[r²SCAN+D3(BJ)] 1T-titanium diselenide (P-3m1), +0.75% strain applied along the [1-100] axis: R(589 nm) = 38.91 %, 589 nm refractive index = 2.047, extinction coefficient at 589 nm = 2.029, 193 nm refractive index = 1.038, extinction coefficient at 193 nm = 1.629; vs expt.: unstrained TiSe2 (P-3m1): refractive index 5.92
[DFT (r2SCAN)] MgBi2O6 (P42/mnm), (001) biaxial strain, ε = +2%: R(589 nm) = 20.04 %, 589 nm refractive index = 2.507, 193 nm refractive index = 1.796
[DFT (r2SCAN)] Hg2Cu2S3Te (Cm): R(589 nm) = 8.536 %, 589 nm refractive index = 1.695, extinction coefficient at 589 nm = 0.387, 193 nm refractive index = 1.934, extinction coefficient at 193 nm = 1.478
[DFT (r2SCAN)] Ru2NiAl3 (P4/mmm), using the Fe2NiAl3 cell parameters: R(589 nm) = 51.52 %, 589 nm refractive index = 1.741, extinction coefficient at 589 nm = 2.618, 193 nm refractive index = 2.083, extinction coefficient at 193 nm = 1.327
[DFT (PBEsol)] Mo2IrCo5 (Amm2): R(589 nm) = 65.91 %, 193 nm refractive index = 1.017
[DFT (PBEsol)] L12 PtNi3 (Pm-3m), strained +1.2% in shear between [110] and [001]: R(589 nm) = 70.92 %, 589 nm refractive index = 2.396, extinction coefficient at 589 nm = 4.629, 193 nm refractive index = 1.395, extinction coefficient at 193 nm = 1.729
[DFT (r2SCAN)] TaTiCo6 (I4mm) (remark: doubtful): R(589 nm) = 58.63 %, 589 nm refractive index = 5.001, extinction coefficient at 589 nm = 3.513, 193 nm refractive index = 0.958, extinction coefficient at 193 nm = 2.327
[DFT (PBEsol)] Zr2Ta3Cr (R-3m), -1.2% strain applied along the [1-100] axis: R(589 nm) = 61.99 %, 589 nm refractive index = 4.051, extinction coefficient at 589 nm = 4.138, 193 nm refractive index = 1.399, extinction coefficient at 193 nm = 2.730
[DFT (PBEsol)] SrAg2GeO4 (I222): R(589 nm) = 17.41 %, 589 nm refractive index = 2.396, extinction coefficient at 589 nm = 0.268, 193 nm refractive index = 1.896, extinction coefficient at 193 nm = 0.851
[MS0] Sb4GaN4As (I-4m2): R(589 nm) = 47.74 %, 589 nm refractive index = 2.934, extinction coefficient at 589 nm = 2.643, 193 nm refractive index = 1.513, extinction coefficient at 193 nm = 1.887
[DFT (r2SCAN)] Ta2WSi3C6 (P3m1): R(589 nm) = 35.91 %, 589 nm refractive index = 2.744, 193 nm refractive index = 2.691, extinction coefficient at 193 nm = 1.864
[SCAN+rVV10] TaTi3Bi2P2 (P3m1): R(589 nm) = 48.57 %, 589 nm refractive index = 3.263, extinction coefficient at 589 nm = 2.684, 193 nm refractive index = 1.725, extinction coefficient at 193 nm = 2.362
[r²SCAN-L] Mn5Co (P-62m), +4.5% shear strain between [0001] and [11-20]: R(589 nm) = 73.13 %, 589 nm refractive index = 4.744, extinction coefficient at 589 nm = 6.133, 193 nm refractive index = 1.002, extinction coefficient at 193 nm = 1.986
[DFT (r2SCAN)] Sc3VO6 (R3): R(589 nm) = 16.96 %, 589 nm refractive index = 2.399, 193 nm refractive index = 2.572
[HSE06+BSE] zinc-blende MgSe (F-43m), +3% biaxial strain in the (001) plane: R(589 nm) = 17.88 %, 589 nm refractive index = 2.465; vs expt.: unstrained MgSe (rock salt, Fm-3m): refractive index 2.44 (at 589 nm)
[DFT (r2SCAN)] GeMg4O5 (I4/mmm), at a pressure of 20 GPa: R(589 nm) = 13.20 %, 193 nm refractive index = 1.913, extinction coefficient at 193 nm = 0.243
[LAK] Rb2SbSeCl5 (I4mm): R(589 nm) = 8.698 %, 589 nm refractive index = 1.836, extinction coefficient at 589 nm = 0.031, 193 nm refractive index = 2.387, extinction coefficient at 193 nm = 1.069
[DFT (PBEsol)] TiCoSi (Pnma), +2% uniaxial deformation along [100], cell otherwise fixed: R(589 nm) = 57.25 %, 589 nm refractive index = 3.612, extinction coefficient at 589 nm = 3.539, 193 nm refractive index = 1.806, extinction coefficient at 193 nm = 1.834
[N12] Ta2TiWCo8 (P-4m2): R(589 nm) = 59.79 %, 589 nm refractive index = 3.110, extinction coefficient at 589 nm = 3.747, 193 nm refractive index = 0.839, extinction coefficient at 193 nm = 2.407
[BEEF-vdW] Ag4TeSe5 (I4/m): R(589 nm) = 55.44 %, 589 nm refractive index = 2.903, extinction coefficient at 589 nm = 3.290, 193 nm refractive index = 1.118, extinction coefficient at 193 nm = 1.232
[DFT (PBEsol)] TlAlPo2 (I4/mcm), (001) biaxial strain, ε = +3%: R(589 nm) = 49.28 %, 589 nm refractive index = 5.003, extinction coefficient at 589 nm = 1.849, 193 nm refractive index = 0.892, extinction coefficient at 193 nm = 2.122
[DFT (r2SCAN)] AuSbAs (P213), at a pressure of 1 GPa: R(589 nm) = 59.44 %, 589 nm refractive index = 3.851, extinction coefficient at 589 nm = 3.800, 193 nm refractive index = 1.156, extinction coefficient at 193 nm = 2.025
[DFT (PBEsol)] Ga6N2P3Sb (Pm): R(589 nm) = 33.77 %, 589 nm refractive index = 3.562, extinction coefficient at 589 nm = 0.838, 193 nm refractive index = 1.584, extinction coefficient at 193 nm = 2.599
[mBJ] ZnO (P3m1), +2.4% uniaxial strain along [11-20]: R(589 nm) = 8.448 %, 589 nm refractive index = 1.819, extinction coefficient at 589 nm = 0.000, 193 nm refractive index = 1.801, extinction coefficient at 193 nm = 0.243; vs expt.: unstrained ZnO (zincite, P63mc): refractive index 2.013 (at 589 nm)
[DFT (r2SCAN)] Na2RbAsF6 (Fm-3m): R(589 nm) = 4.364 %, 589 nm refractive index = 1.528, extinction coefficient at 589 nm = 0.000, 193 nm refractive index = 1.080, extinction coefficient at 193 nm = 0.090
[rMS-RPBEl] HfTiP (P-62m), +1% strain applied along the [11-20] axis: R(589 nm) = 62.27 %, 589 nm refractive index = 2.890, extinction coefficient at 589 nm = 3.938, 193 nm refractive index = 2.198, extinction coefficient at 193 nm = 2.279
[DFT (r2SCAN)] In7N2P5 (I-4m2): R(589 nm) = 29.55 %, 589 nm refractive index = 3.231, 193 nm refractive index = 1.631, extinction coefficient at 193 nm = 2.478
[DFT (r2SCAN)] Hf2Fe2Zn (Immm): R(589 nm) = 58.58 %, 589 nm refractive index = 3.420, extinction coefficient at 589 nm = 3.672, 193 nm refractive index = 1.384, extinction coefficient at 193 nm = 2.115
[GAM] SnBiTe3 (P21/m): R(589 nm) = 55.27 %, 589 nm refractive index = 4.978, extinction coefficient at 589 nm = 2.962, 193 nm refractive index = 0.801, extinction coefficient at 193 nm = 1.667
[DFT (PBEsol)] CsCl-type TiRu, -1% strain applied along the [111] axis: R(589 nm) = 61.31 %, 589 nm refractive index = 5.678, extinction coefficient at 589 nm = 3.755, 193 nm refractive index = 0.854, extinction coefficient at 193 nm = 2.881
[DFT (PBEsol)] Ti4AlSn (P-6m2): R(589 nm) = 56.19 %, 589 nm refractive index = 3.303, extinction coefficient at 589 nm = 3.412, 193 nm refractive index = 1.864, extinction coefficient at 193 nm = 2.352
[rev-vdW-DF2] TeO2H2 (P4/mmm): R(589 nm) = 1.006 %, 589 nm refractive index = 1.141, extinction coefficient at 589 nm = 0.162, 193 nm refractive index = 1.190, extinction coefficient at 193 nm = 0.492